First-principles data

## dried non-crystalline SiO$_2$ with strained, surface-exposed Si and an areal density of 1.4 free OH per nm², band of the antisymmetric Si-C stretch of CH3 bonded to Si (mixed with the rock of CH3 bonded to Si; 2 modes per cell) at the reacting site after the step O-H* + SiMe3(NMe2) → O-SiMe3* + HNMe2, cell covering 1.5 square nanometres
rev-vdW-DF2 results
remark: not checked against measurements; one small patch, and a learned potential made the glass; the product may have lower forms
per-cell infrared absorption intensity for light polarized normal to the surface: 1.1 km/mol